Calculated properties

vdW-DF-C09 gives trigonal IrSF (P3m1, No. 156) (under 4 GPa) a volume per atom of 14.0 Å³ per atom.